| Crystal | Space group | Theory | Result |
|---|---|---|---|
| SrTeO3 | P21/m | r2SCAN meta-GGA | high-frequency dielectric constant ε∞ 3.94; lowest optical phonon frequency at Γ -16 cm^-1; max. Gamma-point phonon frequency (incl. LO/TO splitting) 768 cm^-1 |
| CdBe2Br6 | Pmm2, #25 | r2SCAN meta-GGA | high-frequency dielectric constant ε∞ 3.41 |